Mg2FeH6 [Fm-3m]
functional: B3LYP
calculated Eg^dir: 4.583 eV

Ta2O5 [Cmmm], at 3 GPa
functional: PBEsol
remark: without LO-TO splitting
highest phonon wavenumber at q = 0 (without LO–TO splitting): 877 1/cm

Ti2S4Br3Cl [P1]
functional: BEEF-vdW
volume: 25.8 Å³ per atom

Sr3InO [Pm-3m], +1% biaxial strain in the (001) plane
functional: PBEsol
density of states within about 0.2 eV of the Fermi energy: 0.960 states/eV per atom
free-carrier plasma energy averaged over all directions: 2.834 eV
intraband plasma frequency ωp (E ∥ ab): 2.772 eV
c-axis Drude plasma frequency: 2.955 eV
⟨ρλ⟩ (orientational average): 22.14 10⁻¹⁶ Ω m²
basal-plane resistivity scaling figure of merit (ρ0λ): 23.98 10⁻¹⁶ Ω m²

NaIn2BiI6 [R3]
functional: PET-MAD-S 1.6 (machine-learned potential)
remark: without LO-TO splitting
highest phonon wavenumber at q = 0 (without LO–TO splitting): 125 1/cm

LuNbSe4 [C2/c]
functional: rev-vdW-DF2
enthalpy of formation: -1.06 eV per atom

Sc2N [P63mc], +3.6% biaxial strain in the (11-20) plane
functional: OFR2
calculated band-gap energy: 0.00 eV

ScAgZrS4 [Imma]
functional: PBEsol
harmonic mean of the directional hole effective masses: 0.318 m_e
VRH shear modulus G: 24.71 GPa
Young's modulus (Voigt–Reuss–Hill average): 67.21 GPa
Poisson's ratio (Voigt–Reuss–Hill average): 0.360
polycrystalline P-wave velocity: 5.214 km/s

TeSe2 [C2]
functional: rVV10
volume: 29.2 Å³ per atom

AgCuTlInTe4 [I-4]
functional: PBEsol
enthalpy of formation: -0.14 eV per atom

V5Ir [Cmmm]
functional: optPBE-vdW
density of states within about 0.2 eV of the Fermi energy: 0.686 states/eV per atom

iodine monobromide [P2_1/c], external pressure of 1 GPa
functional: HSE06+D3(BJ)
remark: doubtful: it relaxed to a cell whose proportions differ from the given one's by over 8%
softest optical mode frequency at q = 0 (negative if unstable): 21.74 1/cm

Cr2InB [P6_3/mmc]
functional: PBEsol
bulk modulus: 164 GPa

LaPdGaAl2 [Imm2]
functional: r2SCAN
unit-cell parameter a: 4.327 angstrom
b lattice parameter: 4.408 angstrom
cell parameter along the c axis: 10.63 angstrom
volumetric mass density: 6.042 g/cc
mean distance to the closest neighbouring atom: 2.643 angstrom

Fe2NiGa [F-43m]
functional: PBEsol
enthalpy of formation: -0.19 eV per atom

TiWSi [Pnma]
functional: PBEsol
remark: without LO-TO splitting
highest phonon wavenumber at q = 0 (without LO–TO splitting): 463 1/cm